Computed values

At the r2SCAN level, an In atom (bonded to 5 O; 3.86 Å from the defect) at interstitial H (charge -1; as a hydroxyl; nearest metals Ga at 2.4 Å, Zn at 2.5 Å, In at 3.1 Å, Ga at 3.4 Å and Zn at 3.6 Å) in amorphous InGaZnO4 of low density (5.53 g/cm³) (remark: such values missed their lab check, which had only other elements; a learned potential made the glass; metals trap two of the electrons, and in HSE06 such forms are almost never as stable as charge +1; includes a lasting rearrangement of the glass) shows an indium-115 quadrupolar coupling C_Q of -248 MHz and a quadrupolar asymmetry parameter η_Q of 0.74.